Computed values

1. I4/mmm molybdenum disilicide (001)/P63/mmc magnesium boron nitride (10-10) interface: r2SCAN+rVV10 d_min (film–substrate) 1.75 Å, potential step due to the interface dipole 1.64 eV
2. Pm-3m TmIn3(100) on Pa-3 ZnSe2(100): r2SCAN+rVV10 d_min (film–substrate) 2.67 Å, potential step due to the interface dipole -1.08 eV
3. P-3m1 Sb2Te (0001)/Pnnm ruthenium diphosphide (010) interface: r2SCAN+rVV10 d_min (film–substrate) 2.55 Å, potential step due to the interface dipole -0.57 eV
4. Fm-3m zirconium carbide (100)/R3m germanium telluride (11-20) interface: r2SCAN+rVV10 d_min (film–substrate) 1.97 Å, potential step due to the interface dipole -0.71 eV